{"formula": "BaInBO3F2", "sg": "P-62c", "case": "Si substituting for B, 1 in 6", "xc": "SevenNet-0 (machine-learned potential)", "ΔE_sub [eV]": -0.36}